Calculated properties

ωB97X-D3(BJ) run on gaseous Sc(HCOO)Br2 finished: dipole moment = 3.30 D
optB88-vdW//rev-vdW-DF2 run on the reaction NH2* + O* → NH* + OH* on Ru(0001) (remark: the same calculation in rev-vdW-DF2 missed its lab check) finished: activation barrier from the separately adsorbed reactants = 1.40 eV
RPBE//r²SCAN+rVV10 run on bare Ge(100) slab with p(2×2) dimer buckling, etch step COF2(g) → COF (on 1 Ge) + F (on 1 Ge) (COF2 breaking its C-F bond), 1.28 nm² cell (remark: not checked against measurements) finished: activation barrier (from the adsorbed state) = 0.27 eV, transition-state energy (relative to the separated reactants) = 0.47 eV, reverse barrier = 1.85 eV, overall barrier (largest rise from any state to a later one) = 0.47 eV
ωB97X-D3(BJ) run on gaseous triazole⁺, doublet, cation of: 1,2,4-triazole finished: Hirshfeld charge on each CH group = 0.38 e, least positive Hirshfeld charge on one N atom that bears no H = -0.12 e, most positive Hirshfeld charge on one N atom that bears no H = 0.04 e, Hirshfeld charge on the NH group = 0.32 e, Hirshfeld spin population on each CH group = 0.29, lowest Hirshfeld spin population on one N atom that bears no H = -0.03
LDA on r²SCAN+rVV10 geometries run on a free-standing (011) film of 8 cation layers cut from non-polar orthorhombic (Pbcn) ZrO2, indexed on a 5.0 × 5.6 × 5.2 Å cell, with 2 H2O taken up on each face per 38 Å² cell (remark: not checked against measurements; the Pbcn crystal isn't quite a minimum; it may have no barrier to the lower form; only metastable) finished: energy relative to the bulk monoclinic (P21/c) phase and free H2O at 0 K = 257.4 meV per cation
HSE06 run on IGZO (InGaZnO4) [P2/m, #10], (V_In–Si_Ga) defect complex, Ga and Zn ordered in rows, charge -1, spin 1/2, on the In site with 6 O at a mean 2.19 Å, about C1 symmetry, nucleus: Ga with 5 O at 1.87 to 2.15 Å, 4.79 Å from the atom with the most spin (remark: the isotropic part lacks core polarization) finished: principal ⁶⁹Ga hyperfine value (smallest in size) = -3.19 MHz, principal ⁶⁹Ga hyperfine value (middle in size) = -3.85 MHz, principal ⁶⁹Ga hyperfine value (largest in size) = -3.90 MHz
r²SCAN-D4//ωB97X-D3(BJ) run on gas-phase reaction Ru(tmm)(CO)2 + Si(OOH)(OSiH3)3 → RuH(OOSi(OSiH3)3)(tmm)(CO)2, second reactant: a molecular model of a hydroperoxide; surface modeled: silica; tmm: trimethylenemethane (remark: not checked against measurements; the pair has a much lower bound form, so the molecule may stay on the site instead; a species has a lower, rearranged form) finished: reaction enthalpy at 298 K = -9.8 kJ/mol
LAK on r²SCAN geometries run on amorphous In-Ga-Zn oxide (In:Ga:Zn = 4:1:1), In atom (bonded to 6 O; to 5 O without the defect; 3.96 Å from the defect) at an O vacancy holding one H (charge -1; as H on metal; the missing O was bonded to 4 In; nearest metals In at 1.8 Å, In at 2.0 Å, In at 2.6 Å, In at 2.8 Å and In at 3.4 Å) (remark: such values missed their lab check, which had only other elements; a learned potential made the glass; it may ionize in a larger cell; metals trap two of the electrons, and in HSE06 such forms are almost never as stable as charge +1) finished: quadrupole coupling C_Q of ¹¹⁵In = -242 MHz
RPBE//rev-vdW-DF2 run on Mo(321) slab with adsorbed atomic F (remark: the same calculation in rev-vdW-DF2 missed its lab check) finished: adsorption energy (negative if bound) = -5.36 eV, formation energy (against HF(g) and H2(g)) = -1.68 eV
r²SCAN+rVV10 run on amorphous Al2O3 surface with an OH density of 7.2 nm⁻², reaction O-H* + SiMe(NMe2)3 → O-SiMe(NMe2)2* + HNMe2 (SiMe(NMe2)3 = tris(dimethylamino)(methyl)silane), 1.11 nm² cell (remark: one patch of a glass that a learned potential made; the slab has a lower form) finished: Bader charge of the reacting Si atom at the transition state = 3.08 e, Bader charge of the reacting N atom at the transition state = -1.41 e
ωB97M-V/SMD//B3LYP-D4 run on the aqueous cleavage of the Si-N bond of Si(NH2)3-N(SiH3)2 (a cluster model of silicon nitride) by HF with HCl, 3 further explicit waters, etchant at 1 mol/L, its parts already together, associative path (remark: this method missed its lab check) finished: Gibbs energy of the reactant complex relative to the separated reactants (25 °C) = -32.4 kJ/mol, Gibbs energy of the first transition state relative to the separated reactants (Si-O forms, 25 °C) = -17.2 kJ/mol, Gibbs energy of the first intermediate relative to the separated reactants (adduct, 25 °C) = -33.4 kJ/mol, Gibbs energy of the second transition state relative to the separated reactants (2 H transfers, 25 °C) = -32.6 kJ/mol, Gibbs energy of the second intermediate relative to the separated reactants (adduct, 25 °C) = -89.8 kJ/mol, Gibbs energy of the third intermediate relative to the separated reactants (adduct, 25 °C) = -72.7 kJ/mol
r²SCAN with HSE06 band edges run on α-aluminum fluoride [R-3c, #167], Be_Al (remark: a further charge may be stable; this method missed its lab check) finished: highest stable charge = 0.00 e, lowest stable charge = -1 e